Task: estimate the r2SCAN result for a 2D sheet of HfZrS<sub>2</sub>Te<sub>2</sub> (uniaxial strain ε<sub>yy</sub> = +0.5%, y in-plane and ⊥ shortest lattice vector).
Answer: in-plane transverse strain -0.091 %

Q: What does HSE06 give for a 2D sheet of WMoS<sub>3</sub>Se (uniaxial strain ε<sub>yy</sub> = -2%, y in-plane and ⊥ shortest lattice vector)?
A: The in-plane transverse strain is 0.484 %.

Q: What does r2SCAN give for a sheet of Sb2S3 (+0.8% uniaxial strain along a shortest lattice vector)?
A: The in-plane transverse strain is -0.493 %.

Q: What does r2SCAN give for a 2D sheet of BiSb<sub>3</sub>SeTe<sub>5</sub> (uniaxial strain ε<sub>yy</sub> = +1%, y in-plane and ⊥ shortest lattice vector)?
A: The in-plane transverse strain is -0.229 %.

Q: What does PBEsol give for a 2D sheet of Ge<sub>2</sub>SeTe (uniaxial strain ε<sub>xx</sub> = +1.5%, x ∥ shortest lattice vector)?
A: The in-plane transverse strain is -0.996 %.